{"compound": "intermetallic YNi4Cu8", "space_group": "C2/m", "system": "Ni_Cu^{0} (14-fold site), 26-site supercell", "method": "GGA-PBEsol", "average DOS within approximately ±0.4 eV of the Fermi level [states/eV per atom]": 0.671}
{"compound": "Sc2In3GaN6", "space_group": "P3m1", "system": "Hg substituting for In (site 1 of 3), 1 in 9", "method": "HSE", "calculated largest spacing between adjacent energy levels near the Fermi level [eV]": 1.671, "calculated gap between the highest occupied and lowest unoccupied levels [eV]": 0.000, "cell spin magnetic moment [μ_B]": 1, "maximum local spin moment [μ_B]": 0.154}